Computed values

| crystal | system | method | remark | result |
|---|---|---|---|---|
| amorphous In-Zn oxide (In:Zn = 1:2) | O atom (bonded to 1 In and 3 Zn; 3.08 Å from the defect) at an O vacancy (charge +2; the missing O was bonded to 4 Zn; nearest metals Zn at 2.0 Å, Zn at 2.4 Å, Zn at 2.8 Å, Zn at 2.8 Å and Zn at 3.1 Å) | r2SCAN meta-GGA | such values missed their lab check; a learned potential made the glass; includes a lasting rearrangement of the glass | NQCC C_Q for ¹⁷O -2.41 MHz; ηQ 0.70 |
| gallium zinc oxide (amorphous, 2 Ga per 1 Zn) | O atom (bonded to 2 Ga and 1 Zn; 3.15 Å from the defect) at an O vacancy holding one H (charge +1; as H on metal; the missing O was bonded to 2 Ga and 1 Zn; nearest metals Ga at 1.7 Å, Zn at 1.8 Å, Ga at 3.0 Å, Zn at 3.3 Å and Ga at 3.5 Å) | LAK on r2SCAN geometries | such values missed their lab check; a learned potential made the glass | NQCC C_Q for ¹⁷O 4.44 MHz |
| non-crystalline In–Ga–Zn oxide with [In]:[Ga]:[Zn] = 2:3:1 | O atom (bonded to 2 In and 1 Ga; to 2 In and 2 Ga without the defect; 2.02 Å from the defect) at an O vacancy (charge 0; the missing O was bonded to 1 In, 1 Ga and 2 Zn; nearest metals Ga at 1.3 Å, Zn at 1.8 Å, Zn at 1.9 Å, In at 2.4 Å and In at 3.3 Å) | HSE06 on r2SCAN geometries | such values missed their lab check; a learned potential made the glass | NQCC C_Q for ¹⁷O 4.40 MHz |
| amorphous In-Ga oxide (In:Ga = 2:1) | O atom (bonded to 2 In and 2 Ga; 3.15 Å from the defect) at an O vacancy holding one H (charge +1; as H on metal; the missing O was bonded to 4 In; nearest metals In at 2.1 Å, In at 2.1 Å, In at 2.4 Å, In at 2.5 Å and Ga at 3.4 Å) | LAK on r2SCAN geometries | such values missed their lab check; a learned potential made the glass | NQCC C_Q for ¹⁷O 1.99 MHz |
| indium zinc oxide (amorphous, 1 In per 5 Zn) | O atom (bonded to 3 In and 1 Zn; 2.95 Å from the defect) at an O vacancy holding two H (charge +2; as one H on metal and a hydroxyl; the missing O was bonded to 2 In and 2 Zn; nearest metals Zn at 1.8 Å, In at 2.4 Å, In at 2.4 Å, Zn at 2.8 Å and Zn at 3.6 Å) | LAK on r2SCAN geometries | such values missed their lab check; a learned potential made the glass | NQCC C_Q for ¹⁷O 2.24 MHz |
| amorphous In-Ga-Zn oxide (In:Ga:Zn = 3:1:2) | O atom (bonded to 1 In, 1 Ga and 1 Zn; 3.28 Å from the defect) at an O vacancy holding one H (charge -1; as H on metal; the missing O was bonded to 1 In, 1 Ga and 2 Zn; nearest metals Ga at 2.0 Å, Zn at 2.1 Å, Zn at 2.1 Å, In at 2.5 Å and Ga at 3.3 Å) | HSE06 on r2SCAN geometries | such values missed their lab check; a learned potential made the glass; it may ionize in a larger cell; metals trap two of the electrons, and in HSE06 such forms are almost never as stable as charge +1 | NQCC C_Q for ¹⁷O 3.55 MHz |
| amorphous In-Zn oxide (In:Zn = 2:1) | O atom (bonded to 2 In and 2 Zn; 3.94 Å from the defect) at interstitial H (charge +1; as a hydroxyl; nearest metals In at 2.5 Å, In at 2.6 Å, Zn at 2.7 Å, In at 2.8 Å and Zn at 2.9 Å) | LAK on r2SCAN geometries | such values missed their lab check; a learned potential made the glass; the sign means little, as η is near 1 | NQCC C_Q for ¹⁷O -1.99 MHz |
| amorphous In-Ga oxide (In:Ga = 3:1) | O atom (bonded to 3 In at 2.05 to 2.13 Å), defect-free, quenched sample 6 | r2SCAN with semicore states | such values missed their lab check; a learned potential made the glass | NQCC C_Q for ¹⁷O 4.74 MHz |
| indium zinc oxide (amorphous, 1 In per 1 Zn) | O atom (bonded to 2 In and 1 Zn; to 3 In and 1 Zn without the defect; 3.63 Å from the defect) at an O vacancy with one H 2.2 Å away (charge -1; as H on metal; the missing O was bonded to 2 In and 1 Zn; the metals nearest to the vacant site are In at 1.6 Å, In at 1.8 Å, Zn at 2.3 Å, In at 3.2 Å and In at 3.3 Å) | HSE06 on r2SCAN geometries | such values missed their lab check; a learned potential made the glass; the structure isn't a minimum in HSE06; it may ionize in a larger cell; metals trap two of the electrons, and in HSE06 such forms are almost never as stable as charge +1; the sign means little, as η is near 1 | NQCC C_Q for ¹⁷O -3.64 MHz |
| amorphous In-Ga oxide (In:Ga = 1:2) | O atom (neighbours Ga at 1.85 Å (which has 4 O), Ga at 1.86 Å (4 O), Ga at 1.96 Å (5 O); 3.0 Å from the defect) at an O vacancy (charge +2; the missing O was bonded to 3 Ga; nearest metals Ga at 2.2 Å, Ga at 2.6 Å, Ga at 2.6 Å, Ga at 3.1 Å and Ga at 3.2 Å) | r2SCAN meta-GGA | such values missed their lab check; a learned potential made the glass; includes a lasting rearrangement of the glass | NQCC C_Q for ¹⁷O 6.05 MHz; ηQ 0.65 |
| amorphous Ga-Zn oxide (Ga:Zn = 5:1) | O atom (bonded to 3 Ga at 1.84 to 1.91 Å), defect-free, quenched sample 8 | LAK on r2SCAN geometries | such values missed their lab check; a learned potential made the glass | NQCC C_Q for ¹⁷O 3.86 MHz |
| indium zinc oxide (amorphous, 1 In per 3 Zn) | O atom (bonded to 1 In and 3 Zn; 3.06 Å from the defect) at an O vacancy holding one H (charge -1; as H on metal; the missing O was bonded to 1 In and 3 Zn; nearest metals Zn at 1.5 Å, Zn at 1.9 Å, In at 2.2 Å, Zn at 2.7 Å and Zn at 2.9 Å) | LAK on r2SCAN geometries | such values missed their lab check; a learned potential made the glass; it may ionize in a larger cell; metals trap two of the electrons, and in HSE06 such forms are almost never as stable as charge +1 | NQCC C_Q for ¹⁷O -2.90 MHz |
| gallium zinc oxide (amorphous, 1 Ga per 1 Zn) | O atom (neighbours Ga at 1.85 Å (which has 4 O), Ga at 1.91 Å (4 O), Zn at 2.11 Å (4 O); 1.55 Å from the defect) at an O vacancy (charge +2; the missing O was bonded to 2 Ga and 2 Zn; nearest metals Ga at 1.8 Å, Ga at 2.0 Å, Zn at 2.1 Å, Zn at 2.6 Å and Zn at 3.4 Å) | HSE06 on r2SCAN geometries | such values missed their lab check; a learned potential made the glass | NQCC C_Q for ¹⁷O 5.11 MHz; ηQ 0.38 |
| non-crystalline In–Ga–Zn oxide with [In]:[Ga]:[Zn] = 1:3:6 | O atom (of a hydroxyl; neighbours Zn at 2.01 Å (which has 4 O), In at 2.24 Å (4 O); H at 0.980 Å; 0.98 Å from the defect) at interstitial H (charge -1; as a hydroxyl; nearest metals Zn at 2.5 Å, Zn at 2.6 Å, In at 2.7 Å, In at 2.8 Å and In at 3.1 Å) | LAK on r2SCAN geometries | such values missed their lab check; a learned potential made the glass; metals trap two of the electrons, and in HSE06 such forms are almost never as stable as charge +1 | NQCC C_Q for ¹⁷O -5.22 MHz; ηQ 0.79 |
| indium gallium oxide (amorphous, 1 In per 5 Ga) | O atom (bonded to 1 In and 2 Ga at 1.85 to 2.12 Å), defect-free, quenched sample 7 | r2SCAN with semicore states | such values missed their lab check; a learned potential made the glass | NQCC C_Q for ¹⁷O 5.68 MHz |
| gallium zinc oxide (amorphous, 1 Ga per 5 Zn) | O atom (of a hydroxyl; neighbours Zn at 2.06 Å (which has 4 O), Zn at 2.14 Å (5 O), Ga at 2.15 Å (5 O); H at 0.970 Å; 0.97 Å from the defect) at interstitial H (charge +1; as a hydroxyl; nearest metals Zn at 2.5 Å, Zn at 2.5 Å, Ga at 2.7 Å, Zn at 2.9 Å and Zn at 3.3 Å) | LAK on r2SCAN geometries | such values missed their lab check; a learned potential made the glass | NQCC C_Q for ¹⁷O -6.82 MHz; ηQ 0.32 |
| non-crystalline In–Ga–Zn oxide with [In]:[Ga]:[Zn] = 1:2:1 | O atom (bonded to 3 Ga and 1 Zn; 3.06 Å from the defect) at an O vacancy (charge +2; the missing O was bonded to 2 Ga and 1 Zn; nearest metals Ga at 2.5 Å, Zn at 2.7 Å, Ga at 2.7 Å, Ga at 2.9 Å and Ga at 3.1 Å) | r2SCAN meta-GGA | such values missed their lab check; a learned potential made the glass | NQCC C_Q for ¹⁷O 3.11 MHz; ηQ 0.12 |
| amorphous In-Ga-Zn oxide (In:Ga:Zn = 1:1:2) | O atom (bonded to 1 In, 1 Ga and 2 Zn; 3.74 Å from the defect) at an O vacancy (charge +2; the missing O was bonded to 2 In and 2 Zn; nearest metals Zn at 1.8 Å, In at 2.3 Å, In at 2.3 Å, Zn at 2.8 Å and Ga at 3.3 Å) | r2SCAN meta-GGA | such values missed their lab check; a learned potential made the glass; the sign means little, as η is near 1 | NQCC C_Q for ¹⁷O 3.67 MHz; ηQ 0.97 |
| non-crystalline In–Ga–Zn oxide with [In]:[Ga]:[Zn] = 1:4:1 | O atom (bonded to 1 In and 2 Ga; to 2 In and 2 Ga without the defect; 2.61 Å from the defect) at an O vacancy (charge 0; the missing O was bonded to 3 Ga; nearest metals Ga at 2.2 Å, Ga at 2.3 Å, Ga at 2.3 Å, Zn at 2.8 Å and Ga at 3.1 Å) | LAK on r2SCAN geometries | such values missed their lab check; a learned potential made the glass; includes a lasting rearrangement of the glass | NQCC C_Q for ¹⁷O 3.37 MHz |
| non-crystalline In–Ga–Zn oxide with [In]:[Ga]:[Zn] = 2:1:3 | O atom (bonded to 3 In; to 4 In without the defect; 3.70 Å from the defect) at interstitial H (charge +1; as a hydroxyl; nearest metals Zn at 2.4 Å, Zn at 2.5 Å, In at 2.5 Å, Ga at 2.7 Å and In at 2.7 Å) | LAK on r2SCAN geometries | such values missed their lab check; a learned potential made the glass; includes a lasting rearrangement of the glass | NQCC C_Q for ¹⁷O 4.28 MHz |
| amorphous In-Ga oxide (In:Ga = 1:1) | O atom (bonded to 2 In and 1 Ga; 3.19 Å from the defect) at interstitial H (charge -1; as H on metal; nearest metals Ga at 1.6 Å, In at 2.0 Å, Ga at 2.7 Å, In at 2.7 Å and Ga at 3.3 Å) | r2SCAN meta-GGA | such values missed their lab check; a learned potential made the glass; usually not the lowest form at this charge | NQCC C_Q for ¹⁷O 5.15 MHz; ηQ 0.61 |
| non-crystalline In–Ga–Zn oxide with [In]:[Ga]:[Zn] = 2:1:1 | O atom (bonded to 2 In and 1 Ga; 3.47 Å from the defect) at an O vacancy holding two H (charge 0; as two H on metals; the missing O was bonded to 3 In; nearest metals In at 1.9 Å, In at 2.1 Å, In at 2.3 Å, In at 3.1 Å and Ga at 3.4 Å) | r2SCAN meta-GGA | such values missed their lab check; a learned potential made the glass | NQCC C_Q for ¹⁷O 4.99 MHz; ηQ 0.78 |
| amorphous In2O3 | O atom (bonded to 3 In; 3.05 Å from the defect) at an O vacancy holding one H (charge +1; as H on metal; the missing O was bonded to 4 In; nearest metals In at 2.0 Å, In at 2.3 Å, In at 2.4 Å, In at 2.8 Å and In at 4.0 Å) | LAK on r2SCAN geometries | such values missed their lab check; a learned potential made the glass | NQCC C_Q for ¹⁷O 3.54 MHz |
| non-crystalline In–Ga–Zn oxide with [In]:[Ga]:[Zn] = 4:1:1 | O atom (bonded to 4 In; to 3 In without the defect; 3.75 Å from the defect) at interstitial H (charge +1; as a hydroxyl; nearest metals Ga at 2.7 Å, Ga at 2.7 Å, In at 2.8 Å, In at 2.8 Å and In at 3.0 Å) | HSE06 on r2SCAN geometries | such values missed their lab check; a learned potential made the glass; the sign means little, as η is near 1 | NQCC C_Q for ¹⁷O -2.06 MHz |
| non-crystalline In–Ga–Zn oxide with [In]:[Ga]:[Zn] = 2:1:2 | O atom (bonded to 1 Ga and 2 Zn; 3.04 Å from the defect) at an O vacancy with one H 2.2 Å away (charge -1; as H on metal; the missing O was bonded to 1 In and 3 Zn; the metals nearest to the vacant site are Zn at 1.5 Å, In at 1.9 Å, Zn at 2.4 Å, Zn at 2.5 Å and Zn at 3.7 Å) | LAK on r2SCAN geometries | such values missed their lab check; a learned potential made the glass; metals trap two of the electrons, and in HSE06 such forms are almost never as stable as charge +1 | NQCC C_Q for ¹⁷O 4.34 MHz |
| amorphous Ga2O3 | O atom (bonded to 3 Ga; 3.39 Å from the defect) at an O vacancy (charge 0; the missing O was bonded to 3 Ga; nearest metals Ga at 1.6 Å, Ga at 1.6 Å, Ga at 2.7 Å, Ga at 3.1 Å and Ga at 3.6 Å) | r2SCAN meta-GGA | such values missed their lab check; a learned potential made the glass | NQCC C_Q for ¹⁷O 6.25 MHz; ηQ 0.26 |
| amorphous In-Ga-Zn oxide (In:Ga:Zn = 3:1:1) | O atom (of a hydroxyl; neighbours Ga at 1.93 Å (which has 4 O), Zn at 2.08 Å (5 O), In at 2.22 Å (6 O); H at 1.015 Å; 1.01 Å from the defect) at interstitial H (charge -1; as a hydroxyl; nearest metals Ga at 2.4 Å, Zn at 2.5 Å, In at 2.6 Å, In at 2.8 Å and In at 2.9 Å) | LAK on r2SCAN geometries | such values missed their lab check; a learned potential made the glass; it may ionize in a larger cell; metals trap two of the electrons, and in HSE06 such forms are almost never as stable as charge +1; includes a lasting rearrangement of the glass | NQCC C_Q for ¹⁷O -3.75 MHz; ηQ 0.46 |
| amorphous In-Zn oxide (In:Zn = 5:1) | O atom (neighbours In at 2.09 Å (which has 5 O), In at 2.10 Å (5 O), In at 2.27 Å (6 O), In at 2.34 Å (5 O); 2.43 Å from the defect) at an O vacancy holding one H (charge -1; as H on metal; the missing O was bonded to 4 In; nearest metals In at 2.0 Å, In at 2.2 Å, In at 2.3 Å, In at 2.4 Å and Zn at 3.3 Å) | HSE06 on r2SCAN geometries | such values missed their lab check; a learned potential made the glass; it may ionize in a larger cell; metals trap two of the electrons, and in HSE06 such forms are almost never as stable as charge +1 | NQCC C_Q for ¹⁷O 2.25 MHz; ηQ 0.03 |
| amorphous Ga-Zn oxide (Ga:Zn = 1:2) | O atom (bonded to 1 Ga and 3 Zn; 3.30 Å from the defect) at interstitial H (charge +1; as a hydroxyl; nearest metals Zn at 2.3 Å, Zn at 2.5 Å, Ga at 2.6 Å, Zn at 2.8 Å and Ga at 2.9 Å) | r2SCAN meta-GGA | such values missed their lab check; a learned potential made the glass; includes a lasting rearrangement of the glass; the sign means little, as η is near 1 | NQCC C_Q for ¹⁷O -1.93 MHz; ηQ 0.98 |
| non-crystalline In–Ga–Zn oxide with [In]:[Ga]:[Zn] = 3:2:1 | O atom (neighbours Ga at 1.90 Å (which has 4 O), Ga at 1.94 Å (3 O), Zn at 2.09 Å (4 O), In at 2.12 Å (6 O); 2.84 Å from the defect) at an O vacancy holding one H (charge -1; as H on metal; the missing O was bonded to 1 In, 1 Ga and 1 Zn; nearest metals In at 1.7 Å, Ga at 1.8 Å, Ga at 2.7 Å, Ga at 3.1 Å and In at 3.7 Å) | r2SCAN meta-GGA | such values missed their lab check; a learned potential made the glass; metals trap two of the electrons, and in HSE06 such forms are almost never as stable as charge +1; includes a lasting rearrangement of the glass; the sign means little, as η is near 1 | NQCC C_Q for ¹⁷O 2.03 MHz; ηQ 0.94 |
| amorphous In-Ga-Zn oxide (In:Ga:Zn = 5:1:3) | O atom (bonded to 3 In and 1 Zn at 1.94 to 2.36 Å), defect-free, quenched sample 5 | LAK on r2SCAN geometries | such values missed their lab check; a learned potential made the glass | NQCC C_Q for ¹⁷O 2.10 MHz |
| non-crystalline In–Ga–Zn oxide with [In]:[Ga]:[Zn] = 2:2:1 | O atom (bonded to 1 In, 1 Ga and 1 Zn; 2.93 Å from the defect) at interstitial H (charge +1; as a hydroxyl; nearest metals In at 2.7 Å, Zn at 2.9 Å, In at 3.0 Å, Zn at 3.0 Å and In at 3.0 Å) | r2SCAN meta-GGA | such values missed their lab check; a learned potential made the glass; includes a lasting rearrangement of the glass | NQCC C_Q for ¹⁷O 5.23 MHz; ηQ 0.54 |